2H-AlN, V$_\text{Al}$-Sc$_\text{Al}$, charge -1, spin 1, about Cs symmetry, nucleus: Al with 4 N at 1.87 to 1.89 Å, 1.87 Å from the atom with the most spin, mean of 2 alike; PBEsol on HSE06 geometries; aluminum-27 nuclear quadrupole coupling eQV_zz/h: 3.03 MHz; integrated spin magnetization in the atom's Voronoi volume: 0.000 electrons